Calculated properties

Nb3CuAu2Zn6 in Cmmm (-1.2% uniaxial strain along [010]) was studied in vdW-DF2, where its calculated band gap equals 0.00 eV.
NaScOsH6 in F-43m (at 8 GPa) was studied in DFT-PBEsol, where its cell volume per atom equals 7.7 Å³/atom.
Ge2Si in P3m1 (-2.25% biaxial strain in the (0001) plane) was studied in PBEsol on HSE06 bands + spin-orbit coupling, where its one-third of the trace of the hole mobility tensor at 300 K equals 5512 cm² V⁻¹ s⁻¹, its μh (strain-plane average, 300 K) equals 7609 cm² V⁻¹ s⁻¹ and its hole drift mobility perpendicular to the plane of strain (T = 300 K) equals 1319 cm² V⁻¹ s⁻¹.
MgZn2SSe2 in I-4m2 was studied in hybrid DFT (HSE06), where its calculated lowest direct bandgap equals 2.983 eV.
Within OFR2, CuAg2Ni3O6 in C2/m is found to have a total magnetic moment per atom of 0.24 μB per atom.
rhombohedral LaGaO3 in R-3c (+2.4% biaxial strain in the (0001) plane) was studied in DFT (r2SCAN), where its lattice strain perpendicular to the (0001) planes equals -1.441 %.
Within DFT (r2SCAN), TiTaRe2Mo4 in R-3m is found to have a N(E) within ~0.2 eV of EF of 0.404 states/eV per atom.
In3GaTe2Se2 in Cm was studied in HSEsol, where its calculated band gap equals 0.90 eV.
Within DFT-PBEsol, CaSbO2Cl in P21/m (+2% biaxial strain in the (001) plane) is found to have a cell volume per atom of 19.1 Å³/atom.
Within DFT-PBEsol, BaRh2Mg3 in P6/mmm is found to have an E_form of -0.22 eV atom⁻¹.
Within MACE-MPA-0 (machine-learned potential), Hf2PdAg in P4/mmm is found to have a second-order elastic constant C44 of 48.29 GPa, a Hill-averaged Poisson ratio of 0.404, a longitudinal wave speed cL in a polycrystal of 3.579 km s⁻¹, a transverse sound velocity vt of the polycrystalline aggregate of 1.434 km s⁻¹ and a θD^el of 180.8 K.
Pt2PdCu3 in P4/mmm was studied in DFT (r2SCAN), where its D_calc equals 14.20 g/cm^3, its average nearest-neighbour interatomic distance equals 2.624 angstrom, its a equals 2.763 angstrom, its c-axis lattice parameter equals 10.53 angstrom and its ⟨d⟩ from the Pd site to its 12 NNs equals 2.668 angstrom.